Within HSE06, tetragonal Bi1 O2 Y2 (I4/mmm) (+4.5% uniaxial strain along [100], other dimensions held) is found to have a DOS within ~0.2 eV of EF of 0.112 states/eV per atom and a uniaxial stress σ (positive in tension) of 5.779 GPa.
HfAlC2 (P4/mmm) (+2.4% uniaxial strain along [001], other dimensions held) was studied in r2SCAN, where its DOS within ~0.2 eV of EF equals 0.590 states/eV per atom, its Fermi-surface average of vF equals 4.470 10⁵ m/s, its ΔE vs. the undeformed cell equals 6.357 meV/atom and its uniaxial stress σ (positive in tension) equals 7.580 GPa.
Within PBEsol, tetragonal Ag1 Zn5 (P4/mmm) is found to have a DOS within ~0.2 eV of EF of 0.314 states/eV per atom.
MgYAu4 (F-43m) was studied in r2SCAN, where its DOS within ~0.2 eV of EF equals 0.537 states/eV per atom.
Within LDA, SrRhGe3 (I4mm) is found to have a DOS within ~0.2 eV of EF of 0.340 states/eV per atom.
Within r2SCAN+rVV10, AgRh4Ti5 (P4/mmm) is found to have a DOS within ~0.2 eV of EF of 1.110 states/eV per atom.
Within LDA, tetragonal Cu1 Rh3 (P4/mmm) (on the lattice of IrRh3) is found to have a DOS within ~0.2 eV of EF of 1.139 states/eV per atom and a Fermi-surface average of vF of 3.550 10⁵ m/s.
Within r2SCAN+rVV10, tetragonal Mg2 Zn1 Zr2 (I4/mmm) is found to have a DOS within ~0.2 eV of EF of 0.647 states/eV per atom.
Within MS0, orthorhombic palladium monosilicide (-3.6% uniaxial strain along [001]) is found to have a DOS within ~0.2 eV of EF of 0.226 states/eV per atom, a ΔE vs. the undeformed cell of 7.395 meV/atom and a uniaxial stress σ (positive in tension) of -4.707 GPa.
Within r2SCAN, trigonal C1 Ge1 Si1 Sn1 (P3m1) (at 10 GPa) is found to have a DOS within ~0.2 eV of EF of 0.026 states/eV per atom.
orthorhombic Ag2 Ge1 Sn1 Sr1 (Imm2) was studied in r2SCAN+SOC, where its DOS within ~0.2 eV of EF equals 0.262 states/eV per atom.
Within LDA, rhombohedral C1 Ge1 Si8 (R3m) (+1.5% biaxial strain in the (10-10) plane, other dimensions held) is found to have a DOS within ~0.2 eV of EF of 0.069 states/eV per atom.
orthorhombic O4 Pb1 Zn2 (Cmmm) was studied in WC, where its DOS within ~0.2 eV of EF equals 0.097 states/eV per atom.
TaW3Ni2 (Fmm2) was studied in r2SCAN, where its DOS within ~0.2 eV of EF equals 0.797 states/eV per atom.
fcc palladium (+2.4% uniaxial strain along [110]) was studied in PBEsol, where its DOS within ~0.2 eV of EF equals 2.177 states/eV per atom, its Fermi-surface average of vF equals 2.996 10⁵ m/s, its direction-averaged Drude plasma frequency equals 7.494 eV, its ρ × λ (directional average) equals 4.027 10⁻¹⁶ Ω m², its ΔE vs. the undeformed cell equals 3.338 meV/atom and its uniaxial stress σ (positive in tension) equals 2.722 GPa. When unstrained Pd (Fm-3m) is measured, the plasma energy is 6.5 eV (crystalline, Drude fit).
Within vdW-DF-C09, rhombohedral Mg2 Zr3 (R-3m) is found to have a DOS within ~0.2 eV of EF of 1.382 states/eV per atom.